With RPBE//r2SCAN+rVV10, we obtain for an inhibitor layer of pentanenitrile (bound by BuCN → C5H8N* + ½ H2) on pristine Mo(110) (1.54 nm² cell) (remark: r2SCAN+rVV10 missed its lab check on layers' densities and losses) a mean reaction energy of the molecules added between 0 and 0.7 per nm² of -1.52 eV, a mean reaction energy of the molecules added between 0.7 and 1.3 per nm² of -1.50 eV, a mean reaction energy of the molecules added between 1.3 and 2 per nm² of -0.82 eV, a mean reaction energy of the molecules added between 2 and 2.6 per nm² of 0.29 eV and a mean reaction energy of the molecules added between 2.6 and 3.3 per nm² of 1.68 eV.
With optB88-vdW on rev-vdW-DF2 geometries, we obtain for an ordered monolayer of the carboxylic acid C9H18O2 (R-COOH → RCOO* + ½ H2, R = octyl) on bare Co(0001) (remark: not checked against measurements; a small difference, which magnifies errors) a reaction energy ΔEr per molecule inserted into the monolayer (from 3.81 to 4.76 molecules/nm², negative if downhill) of -2.1 eV and a reaction energy ΔEr per molecule inserted into the monolayer (from 4.76 to 5.44 molecules/nm², negative if downhill) of -1.6 eV.
Calculations on an inhibitor layer of hexafluoroacetylacetone (enol) (bound by Hhfac + OH* → C5HO2F6* + H2O) on methylated a-SiO₂ slab modeling SiOCH, bearing 2.8 Si-CH₃ groups and 1.4 OH groups per nm² (1.45 nm² cell) with r2SCAN+rVV10 (remark: this method missed its lab check on layers' densities and losses; another form might fill its gaps; one patch of a glass that a learned potential made; the slab may have a lower form; this layer may not form) yield a mean reaction energy of the molecules added between 0 and 0.7 per nm² of 0.10 eV and a mean reaction energy of the molecules added between 0.7 and 1.4 per nm² of 0.98 eV.
Calculations on an inhibitor layer of ethanethiol (bound by EtSH → C2H5S* + ½ H2) on bare Ru(0001) (1.57 nm² cell) with optB88-vdW//r2SCAN+rVV10 (remark: r2SCAN+rVV10 missed its lab check on layers' densities and losses) yield a mean reaction energy of the molecules added between 0 and 0.6 per nm² of -2.42 eV, a mean reaction energy of the molecules added between 0.6 and 1.3 per nm² of -2.30 eV, a mean reaction energy of the molecules added between 1.3 and 1.9 per nm² of -2.24 eV, a mean reaction energy of the molecules added between 1.9 and 2.5 per nm² of -2.17 eV, a mean reaction energy of the molecules added between 2.5 and 3.8 per nm² of -2.11 eV and a mean reaction energy of the molecules added between 3.8 and 4.4 per nm² of -2.11 eV.
Calculations on an inhibitor layer of acetylacetone (enol) (bound by Hacac → C5H7O2* + ½ H2) on bare Cu(111) (1.48 nm² cell) with RPBE//r2SCAN+rVV10 (remark: r2SCAN+rVV10 missed its lab check on layers' densities and losses) yield a mean reaction energy of the molecules added between 0 and 0.7 per nm² of 1.12 eV, a mean reaction energy of the molecules added between 0.7 and 1.3 per nm² of 1.13 eV, a mean reaction energy of the molecules added between 1.3 and 2 per nm² of 1.14 eV, a mean reaction energy of the molecules added between 2 and 2.7 per nm² of 1.48 eV and a mean reaction energy of the molecules added between 2.7 and 3.4 per nm² of 2.69 eV.
With RPBE//r2SCAN+rVV10, we obtain for an inhibitor layer of diethyl sulfide (bound by Et2S → C2H5S* + C2H5*) on clean TiN(100) surface (1.78 nm² cell) (remark: r2SCAN+rVV10 missed its lab check on layers' densities and losses; its electronic state is in doubt) a mean reaction energy of the molecules added between 2.2 and 2.8 per nm² of 1.26 eV.
Calculations on an ordered monolayer of the phosphonic acid C7H9O3P (R-PO(OH)2 → RPO3H* + H*, R = benzyl, H* on a surface anion) on pristine Cu₂O(111) with rev-vdW-DF2 (remark: not checked against measurements; a non-stoichiometric surface may be more stable; a small difference, which magnifies errors; at one density or more, not every molecule is bonded to the surface; at one density or more, protons moved, so the layer isn't quite the equation's product; at one density or more, includes a rearrangement of the surface) yield a reaction energy ΔEr per molecule inserted into the monolayer (from 3.23 to 4.84 molecules/nm², negative if downhill) of -1.4 eV.
Calculations on an inhibitor layer of aniline (bound by aniline → C6H6N* + H*) on clean C54-TiSi₂(001) (1.57 nm² cell) with r2SCAN+rVV10 (remark: this method missed its lab check on layers' densities and losses; the full layer is bonded otherwise than a lone molecule; the slab has a lower form) yield a mean reaction energy of the molecules added between 3.8 and 4.5 per nm² of -1.07 eV and a mean reaction energy of the molecules added between 4.5 and 5.1 per nm² of -0.62 eV.
Calculations on an inhibitor layer of butanal (bound by butanal + H* → C4H9O*) on OH/NH-covered β-Si₃N₄(0001), with 6.0 OH nm⁻² and 6.0 NH nm⁻² (1.50 nm² cell) with HSE06-D3(BJ)//r2SCAN+rVV10 (remark: r2SCAN+rVV10 missed its lab check on layers' densities and losses; the slab has a lower form; this layer may not form) yield a mean reaction energy of the molecules added between 4 and 4.7 per nm² of -0.55 eV, a mean reaction energy of the molecules added between 4.7 and 5.3 per nm² of -0.64 eV, a mean reaction energy of the molecules added between 5.3 and 6 per nm² of -0.33 eV and a mean reaction energy of the molecules added between 6 and 6.7 per nm² of 4.16 eV.
Calculations on an inhibitor layer of acetone (bound by acetone → C3H5O* + ½ H2) on pristine W(110) (1.48 nm² cell) with r2SCAN+rVV10 (remark: this method missed its lab check on layers' densities and losses) yield a mean reaction energy of the molecules added between 4.7 and 5.4 per nm² of 0.14 eV.
Calculations on an inhibitor layer of iodoethane (bound by EtI + H* → C2H5* + HI) on amorphous Al₂O₃ with 7.2×10¹⁴ OH/cm² (1.11 nm² cell) with ωB97M-V//r2SCAN+rVV10 (remark: r2SCAN+rVV10 missed its lab check on layers' densities and losses; one patch of a glass that a learned potential made; the full layer is unfavourable at 200 °C and 100 Pa; the slab has a lower form) yield a mean reaction energy of the molecules added between 3.6 and 4.5 per nm² of 0.46 eV and a mean reaction energy of the molecules added between 4.5 and 5.4 per nm² of 0.77 eV.
Calculations on an ordered monolayer of the thiol C12H10S (R-SH → RS* + H*, R = biphenyl-4-yl, H* on a surface anion) on clean TiO₂ anatase (101) with rev-vdW-DF2 (remark: not checked against measurements; a small difference, which magnifies errors; at one density or more, protons moved, so the layer isn't quite the equation's product) yield a reaction energy ΔEr per molecule inserted into the monolayer (from 2.58 to 3.45 molecules/nm², negative if downhill) of -1.1 eV and a reaction energy ΔEr per molecule inserted into the monolayer (from 3.45 to 5.17 molecules/nm², negative if downhill) of 0.0 eV.